Task: estimate the r2SCAN result for the point defect B(i) in gallium phosphide (GaP) (q = +1).
Answer: nearest-neighbor B–P distance (2 P atoms) 1.87 Å, stretching force constant between boron and each of its 2 nearest phosphorus atoms 13.2 eV/Å², distance between B and its nearest Ga neighbour 1.97 Å and radial force constant of the shortest B–Ga pair 14.1 eV/Å²